First-principles data

1. monoclinic zirconia, complex of a Cl-on-O substitution and a missing O atom (Cl_O–V_O), charge +2, spin 1/2, on the O site with 3 Zr at a mean 2.09 Å and the O site with 3 Zr at a mean 2.09 Å, about C1 symmetry, nucleus: Zr with 6 O at 2.03 to 2.28 Å, 3.48 Å from the atom with the most spin: r²SCAN on HSE06 geometries (remark: hardly checked against measurements for such a metal; much of the isotropic part may be the PAW potential's error; the isotropic part is numerically unsure by about 3 MHz; the orbital term is left out, and may be large; the isotropic part lacks core polarization; in a test radical the isotropic part was over 25% off the all-electron value) isotropic ⁹¹Zr HFCC -53.5 MHz
2. HfZrO4 (HZO) in Pc, complex of a Sr-on-Hf substitution and a W-on-Hf substitution (Sr_Hf–W_Hf), polar orthorhombic phase, Hf and Zr in alternate (001) planes, charge -2, spin 1, about C1 symmetry, nucleus: Zr with 7 O at 2.04 to 2.25 Å, 3.43 Å from the atom with the most spin: r²SCAN on HSE06 geometries (remark: hardly checked against measurements for such a metal; the isotropic part is numerically unsure by about 3 MHz; the isotropic part lacks core polarization; in a test radical the isotropic part was over 25% off the all-electron value) isotropic ⁹¹Zr HFCC -5.23 MHz